Computed values

Within r2SCAN meta-GGA, CsCl-type VFe is found to have an elongation of the equilibrium crystal shape of 1, a Wulff shape flatness of 1, a weighted surface energy of the Wulff shape of 2.514 J/m^2, an E_f of a 5 nm nanoparticle of 0.194 eV atom⁻¹ and a Wulff shape sphericity Ψ of 0.96.
Within r²SCAN+rVV10, Sc2InSe (space group P6_3/mmc) is found to have an elongation of the equilibrium crystal shape of 1.6, a Wulff shape flatness of 1, a relative area of the most exposed facet family in the Wulff construction of 50 %, a weighted surface energy of the Wulff shape of 1.02 J/m^2, an E_f of a 5 nm nanoparticle of -0.965 eV atom⁻¹ and a Wulff shape sphericity Ψ of 0.92.
ZnBeSe2 (space group I-42d) was studied in r²SCAN+rVV10, where its elongation of the equilibrium crystal shape equals 1, its Wulff shape flatness equals 1.015, its relative area of the most exposed facet family in the Wulff construction equals 67 %, its weighted surface energy of the Wulff shape equals 0.62 J/m^2, its E_f of a 5 nm nanoparticle equals -0.777 eV atom⁻¹ and its Wulff shape sphericity Ψ equals 0.90.
Within r²SCAN+rVV10, Pa2Os6B (space group Fm-3m) is found to have an elongation of the equilibrium crystal shape of 1, a Wulff shape flatness of 1, a weighted surface energy of the Wulff shape of 3.164 J/m^2, an E_f of a 5 nm nanoparticle of -0.006 eV atom⁻¹ and a Wulff shape sphericity Ψ of 0.97.
Within r2SCAN meta-GGA, Pd3Te2 (space group Cmcm) (remark: with most of the surface rearranged) is found to have an elongation of the equilibrium crystal shape of 1.12, a Wulff shape flatness of 1.251, a relative area of the most exposed facet family in the Wulff construction of 18 %, a weighted surface energy of the Wulff shape of 0.59 J/m^2, an E_f of a 5 nm nanoparticle of -0.243 eV atom⁻¹ and a Wulff shape sphericity Ψ of 0.94.
MgTeO4 (space group P2/c) was studied in r²SCAN+rVV10, where its elongation of the equilibrium crystal shape equals 1.37, its Wulff shape flatness equals 1.08, its relative area of the most exposed facet family in the Wulff construction equals 35 %, its weighted surface energy of the Wulff shape equals 1.32 J/m^2, its E_f of a 5 nm nanoparticle equals -1.728 eV atom⁻¹ and its Wulff shape sphericity Ψ equals 0.92.
Within r²SCAN+rVV10, Ba3Hf2O7 (space group I4/mmm) is found to have an elongation of the equilibrium crystal shape of 1, a Wulff shape flatness of 1.662, a relative area of the most exposed facet family in the Wulff construction of 45 %, a weighted surface energy of the Wulff shape of 1.07 J/m^2, an E_f of a 5 nm nanoparticle of -3.444 eV atom⁻¹ and a Wulff shape sphericity Ψ of 0.85.
Within r²SCAN+rVV10, CaVO2 (space group R-3m) is found to have an elongation of the equilibrium crystal shape of 1, a Wulff shape flatness of 1.03, a weighted surface energy of the Wulff shape of 1.24 J/m^2, an E_f of a 5 nm nanoparticle of -2.661 eV atom⁻¹ and a Wulff shape sphericity Ψ of 0.81.